Computed values

Co6HfZr2Si6 [#12], +5.4% shear, axes [010] and [001] by CHGNet 0.3.0 (machine-learned potential) → E(ε) − E(0) 8.032 meV per atom, shear stress σs 3.701 GPa
YMn2SnSi [#107], +1% strain applied along the [110] axis by PET-OMat-S (machine-learned potential) → E(ε) − E(0) 0.850 meV per atom, longitudinal stress in uniaxial tension (+) or compression (−) 1.468 GPa
TaV2Rh3Ni6 [C2/m], +4.5% biaxial strain in the (100) plane by MACE-MPA-0 (machine-learned potential) → E(ε) − E(0) 63.77 meV per atom, average of the two in-plane principal stresses (tension taken as positive) 16.43 GPa
Cd3Hg2SSe4 [#160], -1% strain applied along the [0001] axis by PET-MAD-S 1.6 (machine-learned potential) → E(ε) − E(0) 0.554 meV per atom, longitudinal stress in uniaxial tension (+) or compression (−) -0.596 GPa
CrO [#131], under biaxial strain of -2.4% in the (001) plane by MACE-MPA-0 (machine-learned potential) (remark: doubtful: it relaxed to a cell whose proportions differ from the given one's by over 8%) → E(ε) − E(0) 10.16 meV per atom, average of the two in-plane principal stresses (tension taken as positive) -5.371 GPa
Cu2O [Pn-3m], +2.25% shear strain between [110] and [001] by rigid-ion Morse (force field) → E(ε) − E(0) 0.405 meV per atom, shear stress σs 0.446 GPa
Ti2NbAl5 [#139], +4.5% shear, axes [100] and [001] by PET-OMat-S (machine-learned potential) → E(ε) − E(0) 9.861 meV per atom, shear stress σs 4.282 GPa
Ti2Te3 [#148], under biaxial strain of +3% in the (10-10) plane by PET-OMat-S (machine-learned potential) → E(ε) − E(0) 12.88 meV per atom, average of the two in-plane principal stresses (tension taken as positive) 2.650 GPa